DFT results

Neutral Vac_O (site 3 of 4) in W2CuCaO8 in P-1 (simulation box of 36 atoms) was studied in r2SCAN+D3(BJ)-ATM, where its net spin moment of the cell equals 1 μB and its largest spin moment on one atom equals 0.606 μB.
Within DFT-HSE06, a neutral Te vacancy (5-fold site) in Sr2HfTe4 in Pbam (28-atom cell) is found to have a calculated widest gap near the Fermi level of 0.921 eV, a calculated gap between filled and empty levels of 0.000 eV, a net spin moment of the cell of 1.995 μB and a largest spin moment on one atom of 0.280 μB.
A (010)-oriented surface of CdAg2SiS3Te in Cm (film thickness 11.8 Å) was studied in DFT-HSE06, where its ionization potential equals 6.30 eV.
A (100)-oriented surface of Ga2InN2As in Imm2 (film thickness 3.4 Å) was studied in DFT-r2SCAN, where its calculated band gap equals 0.65 eV.